Simulation summary

We ran HSE03 on neutral interstitial Cu in trigonal Li2ZrF6 (27-atom simulation cell) and found that its computed largest energy gap near the Fermi level is 2.971 eV, its computed E_gap (HOMO-LUMO) is 1.088 eV, its total magnetization of the cell is 1 μ_B and its highest spin moment of any atom is 0.191 μ_B.